Computed values

We ran MACE-MPA-0 (machine-learned potential) on trigonal CV2 [P-3m1] (+1.5% biaxial strain parallel to (0001)) and found that its strain energy per atom is 5.676 meV/atom and its average in-plane stress (tensile positive) is 5.464 GPa. We ran revPBE on rhombohedral Ru3Zr2N5 [R-3m] and found that its calculated Eg is 0.00 eV.